Calculated properties

DFT (LDA) run on vacancy-compensated Sr-doped HfO2 (monoclinic, P21/c) with 3.12% Sr on cation sites and 1.56% vacancies on O sites, epitaxially strained to the (111) plane of the polar phase at +1% biaxial strain, in its own lowest-energy orientation, single Hf31SrO63 SQS (remark: not checked against measurements) finished: average clamped static dielectric constant = 18.4, clamped out-of-plane static dielectric constant, long axis tilted ~55° and 2-fold axis ~55° from the film normal, the normal lying within the obtuse angle = 19.9, mean high-frequency relative permittivity = 5.11, minimum principal static dielectric constant (clamped, constant strain) = 16.1, intermediate principal static dielectric constant at constant strain = 18.9, maximum principal value of the clamped static dielectric tensor (constant strain) = 20.2
DFT-HSE06 run on vacancy-compensated In-doped ZrO2 (monoclinic, P21/c) with 6.25% In on cation sites and 1.56% vacancies on O sites, stress-free, Zr30In2O63 SQS supercell, one configuration finished: average clamped static dielectric constant = 19.0, minimum principal static dielectric constant (clamped, constant strain) = 16.0, intermediate principal static dielectric constant at constant strain = 19.8, maximum principal value of the clamped static dielectric tensor (constant strain) = 21.2
DFT-r2SCAN run on Pca2₁ ZrO2 with 6.25% Gd on cation sites, compensated by vacancies on 1.56% of O sites, (001) film, -3% epitaxial strain, one Zr30Gd2O63 SQS supercell (remark: not checked against measurements) finished: average clamped static dielectric constant = 28.8, out-of-plane static relative permittivity of the film, strain-clamped = 39.1, mean high-frequency relative permittivity = 4.98, static dielectric constant along the long a axis at fixed strain = 20.3, static dielectric constant along b at fixed strain = 26.9, εc at fixed strain (static, polar axis) = 39.1
DFT-r2SCAN run on P42/nmc-phase HfO2 whose cation sites are 6.25% Y and whose O sites are 1.56% vacant, the vacancies compensating the dopant, epitaxially strained to the (111) plane of the polar phase at 0% biaxial strain, in its own lowest-energy orientation, single Hf30Y2O63 SQS (remark: the same calculation in r2SCAN+rVV10 missed its lab check; the tetragonal cell is distorted, and is tetragonal only on average) finished: average clamped static dielectric constant = 39.6, clamped static out-of-plane κ for a fourfold axis about 55° to the film normal = 41.2, minimum principal static dielectric constant (clamped, constant strain) = 19.5, intermediate principal static dielectric constant at constant strain = 47.6, maximum principal value of the clamped static dielectric tensor (constant strain) = 51.7
DFT-PBEsol run on La/W co-doped tetragonal HfO2 (P42/nmc) with 12.5% La and 6.25% W on the cation sites, stress-free, Hf26La4W2O64 SQS supercell, one configuration (remark: the same calculation in r2SCAN+rVV10 missed its lab check; the tetragonal cell is distorted, and is tetragonal only on average) finished: average clamped static dielectric constant = 33.2, minimum principal static dielectric constant (clamped, constant strain) = 24.0, intermediate principal static dielectric constant at constant strain = 34.8, maximum principal value of the clamped static dielectric tensor (constant strain) = 40.8
DFT-r2SCAN run on Pca2₁ Hf0.5Zr0.5O2 with 12.5% Fe on cation sites, compensated by vacancies on 3.12% of O sites, stress-free, Hf14Zr14Fe4O62 SQS supercell, one configuration finished: average clamped static dielectric constant = 25.4, static dielectric constant along the long a axis at fixed strain = 21.1, static dielectric constant along b at fixed strain = 25.7, εc at fixed strain (static, polar axis) = 29.5
r2SCAN+rVV10 run on vacancy-compensated Er-doped ZrO2 (monoclinic, P21/c) with 6.25% Er on cation sites and 1.56% vacancies on O sites, epitaxially strained to the (001) plane of the polar phase at -2% biaxial strain, in its own lowest-energy orientation, single Zr30Er2O63 SQS (remark: not checked against measurements) finished: average clamped static dielectric constant = 18.4, static εzz at fixed strain, z along the film normal, the long axis along z and the twofold axis normal to z = 16.0, mean high-frequency relative permittivity = 4.83, minimum principal static dielectric constant (clamped, constant strain) = 15.8, intermediate principal static dielectric constant at constant strain = 19.2, maximum principal value of the clamped static dielectric tensor (constant strain) = 20.1
DFT (LDA) run on P42/nmc-phase ZrO2 whose cation sites are 12.5% La and whose O sites are 3.12% vacant, the vacancies compensating the dopant, epitaxially strained to the (001) plane of the polar phase at -2% biaxial strain, in its own lowest-energy orientation, single Zr28La4O62 SQS (remark: the same calculation in r2SCAN+rVV10 missed its lab check) finished: average clamped static dielectric constant = 31.4, static ε33^S/ε0 (axis 3 along both the film normal and the fourfold axis) = 25.0, minimum principal static dielectric constant (clamped, constant strain) = 24.4, intermediate principal static dielectric constant at constant strain = 30.8, maximum principal value of the clamped static dielectric tensor (constant strain) = 38.9
DFT-PBEsol run on tetragonal (P42/nmc) ZrO2 with Ba on 3.12% of the cation sites and compensating vacancies on 1.56% of the O sites, clamped to the polar phase's (001) plane at -3% biaxial strain, in its own lowest orientation, one quasi-random Zr31BaO63 cell (remark: the same calculation in r2SCAN+rVV10 missed its lab check; functionals disagree widely) finished: average clamped static dielectric constant = 50.2, static ε33^S/ε0 (axis 3 along both the film normal and the fourfold axis) = 22.2, minimum principal static dielectric constant (clamped, constant strain) = 22.1, intermediate principal static dielectric constant at constant strain = 59.1, maximum principal value of the clamped static dielectric tensor (constant strain) = 69.2
DFT (LDA) run on KNbO3 with the perovskite structure, single-domain P4mm film, (001) orientation, biaxial strain of -2%, a ≤ b in pseudocubic notation, fixed cell at 0 K (remark: the same calculation in r2SCAN+rVV10 missed its lab check; the cell is polar, so this may be a frozen ferroelectric's response) finished: average static dielectric constant = 99.1, out-of-plane static dielectric constant = 18.6, static dielectric constant ε0 in the a direction = 139, εb(0) = 140, static dielectric constant along c = 18.6
DFT-r2SCAN run on Pca2₁ HfO2 with 3.12% Ca on cation sites, compensated by vacancies on 1.56% of O sites, (111) film, +1% epitaxial strain, one Hf31CaO63 SQS supercell (remark: not checked against measurements) finished: average clamped static dielectric constant = 22.6, out-of-plane static relative permittivity of the film, strain-clamped = 22.0, mean high-frequency relative permittivity = 4.64, static dielectric constant along the long a axis at fixed strain = 19.8, static dielectric constant along b at fixed strain = 24.2, εc at fixed strain (static, polar axis) = 23.7
r2SCAN+rVV10 run on vacancy-compensated Be-doped HfO2 (monoclinic, P21/c) with 3.12% Be on cation sites and 1.56% vacancies on O sites, epitaxially strained to the (111) plane of the polar phase at 0% biaxial strain, in its own lowest-energy orientation, single Hf31BeO63 SQS (remark: not checked against measurements; the monoclinic phase is strongly distorted) finished: average clamped static dielectric constant = 23.8, static permittivity normal to the film at fixed strain, with its long axis at about 55° to the film's normal, its twofold axis at about 55° to the film's normal and the normal within its acute angle = 20.2, mean high-frequency relative permittivity = 4.48, minimum principal static dielectric constant (clamped, constant strain) = 15.2, intermediate principal static dielectric constant at constant strain = 22.1, maximum principal value of the clamped static dielectric tensor (constant strain) = 34.3
DFT-PBEsol run on rutile TiO2 with 2 Al for Ti and 1 O vacancy in 8 formula units, lowest arrangement found, (110) film clamped to the lattice of SnO2, space group P1, the ideal rutile cell's axes a ≤ b, single domain at 0 K and fixed strain (remark: the same calculation in r2SCAN+rVV10 missed its lab check; the cell is polar, so this may be a frozen ferroelectric's response; undoped rutile TiO2 comes out much too soft) finished: average static dielectric constant = 45.4, out-of-plane static dielectric constant = 57.3, static dielectric constant ε0 in the a direction = 45.1, εb(0) = 47.2, static dielectric constant along c = 43.9
DFT (LDA) run on Y-doped rutile TiO2 with 2 Y replacing Ti and 1 O vacancy per 8 formula units, lowest-energy configuration found, (101) film epitaxially strained to IrO2, space group P1, ideal rutile axes, single domain at 0 K and constant strain (remark: the same calculation in r2SCAN+rVV10 missed its lab check; the rutile cell is partly reconstructed; the cell is polar, so this may be a frozen ferroelectric's response; undoped rutile TiO2 comes out much too soft) finished: average static dielectric constant = 37.6, out-of-plane static dielectric constant = 44.0, static dielectric constant ε0 in the a direction = 30.5, εb(0) = 29.3, static dielectric constant along c = 52.9
DFT-PBEsol run on N-doped Pca2₁ ZrO2 with N substituting on 3.12% of the anion sublattice and compensating O vacancies on 1.56% of O sites, (001) epilayer, biaxial strain ε∥ = 0%, cell contents Zr32O61N2 (remark: not checked against measurements) finished: average clamped static dielectric constant = 26.2, out-of-plane static relative permittivity of the film, strain-clamped = 28.0, mean high-frequency relative permittivity = 5.61, static dielectric constant along the long a axis at fixed strain = 22.7, static dielectric constant along b at fixed strain = 27.9, εc at fixed strain (static, polar axis) = 28.0
DFT-HSE06 run on polar orthorhombic (Pca21) Hf0.5Zr0.5O2 with Y on 6.25% of the cation sites, compensating vacancies on 1.56% of the O sites and uncompensated vacancies on 1.56% of the O sites, stress-free, one quasi-random Hf15Zr15Y2O62 cell (remark: not checked against measurements) finished: average clamped static dielectric constant = 22.9, mean high-frequency relative permittivity = 4.67, static dielectric constant along the long a axis at fixed strain = 19.8, static dielectric constant along b at fixed strain = 24.0, εc at fixed strain (static, polar axis) = 25.0